DFT results

Formula & Space group & Theory & Remark & Result \\
\hline
ordered CaBr0.5Cl1.5 & R-3m & r2SCAN+rVV10 & - & distance to the next valence band 0.25 eV \\
IrTi3N & Cmcm & DFT (r2SCAN) & metallic, and in good metals electrons carry most of the heat & bulk over shear modulus 1.92; longitudinal sound speed 6.53 km/s; transverse sound speed 3.62 km/s; mean sound speed 4.03 km/s; Debye temperature 505 K; minimum lattice thermal conductivity 1.4 W/(m K) \\